Simulation summary

In$_5$N$_4$P in R3m, under 10 GPa by SevenNet-l3i5 (machine-learned potential) -> lowest optical-branch frequency at the BZ center (negative for an imaginary mode) 27.70 cm⁻¹
LaTeI in P4/nmm by DFT (PBEsol) -> lowest optical-branch frequency at the BZ center (negative for an imaginary mode) 54.00 cm⁻¹, orientation-averaged phonon thermal conductivity at 300 K 0.914 W/m·K, phonon thermal conductivity perpendicular to the c-axis at 300 K 1.012 W/m·K, c-axis lattice thermal conductivity at 300 K 0.718 W/m·K, lattice thermal conductivity (κ$_{xx}$ + κ$_{yy}$ + κ$_{zz}$)/3 at 300 K with one isotope per element 0.915 W/m·K